First-principles data

fluorite-type AuGa<sub>2</sub> by RPBE → elastic constant C44 21.17 GPa, Poisson's ratio (Hill average) 0.379, longitudinal speed of sound in a polycrystal 2.994 km/s, transverse speed of sound in a polycrystal 1.323 km/s, elastic Debye temperature 162.1 K [measured: Debye temperature = 192 K (CaF2 type, calorimetric, from 1.4-4.2 K heat capacity, low-temperature calorimetry)]
Ta2HfC3 (space group I4/mmm) by MACE-MPA-0 (machine-learned potential) → elastic constant C44 206.8 GPa, Poisson's ratio (Hill average) 0.225, longitudinal speed of sound in a polycrystal 6.872 km/s, transverse speed of sound in a polycrystal 4.093 km/s, elastic Debye temperature 596.4 K
TaNbRu2 (space group P4/mmm) by MACE-MPA-0 (machine-learned potential) → elastic constant C44 42.49 GPa, Poisson's ratio (Hill average) 0.354, longitudinal speed of sound in a polycrystal 4.873 km/s, transverse speed of sound in a polycrystal 2.317 km/s, elastic Debye temperature 306.4 K
hcp Mg (space group P63/mmc) by PET-OMat-S (machine-learned potential) → elastic constant C44 18.83 GPa, Poisson's ratio (Hill average) 0.241, longitudinal speed of sound in a polycrystal 5.691 km/s, transverse speed of sound in a polycrystal 3.325 km/s, elastic Debye temperature 387.9 K [measured: C44 = 16.67 GPa (hexagonal close-packed, single crystal, shear modulus in the glide system, 1/s44), Poisson's ratio = 0.3 (acoustic wave velocities), longitudinal speed of sound = 5.79 km/s (ultrasonic), transverse speed of sound = 3050 m/s (298 K, annealed), Debye temperature = 396 K (calorimetric, low-temperature specific heat)]